Computed values

Task: estimate the r2SCAN result for Ca3Ge4 in Immm.
Answer: formation enthalpy -0.6 eV/atom

Task: estimate the HSE06 result for AuAlS2 in R-3m.
Answer: theoretical band gap E_g 2.4 eV

Q: What does r2SCAN give for HfZn3 in Pm-3m?
A: The bulk modulus K is 113 GPa.

Q: What does r²SCAN+rVV10 give for In4SbAs3 in P-43m?
A: The cell volume per atom is 30 Å³ per atom.